Computed values

Formula; Symmetry; Case; Theory; Remark; Volume [Å³/atom]
Ti3InN; Pm-3m; -1% biaxial strain in the (001) plane; r2SCAN; -; 14.7
Cs2PoBrCl5; I4mm; +1% biaxial strain in the (100) plane; r2SCAN; -; 35.0
FeIr7; Fm-3m, cubic; P = 5 GPa; BEEF-vdW; not the ground state; 14.2
RuCuNiAl3; P3m1, trigonal; -; r2SCAN; -; 12.7